Task: estimate the vdW-DF3-opt1 result for the (11-20) surface of Mo2Ru5 (R-3m) (6.7 Å film).
Answer: calculated bandgap 0.0 eV

Task: estimate the DFT-PBEsol result for Sc6PtSe2 (#189).
Answer: unit cell dimension a 7.456 angstrom, c-axis lattice parameter 3.648 angstrom, crystal density 5.888 g/cm³, mean distance to the closest neighbouring atom 2.774 angstrom and mean Se–neighbor distance (9 nearest neighbors) 2.879 angstrom